Simulation summary

[MS0] IrLiO₆Rb₂ (space group Fm-3m): optical transition energy (median) = 1.973 eV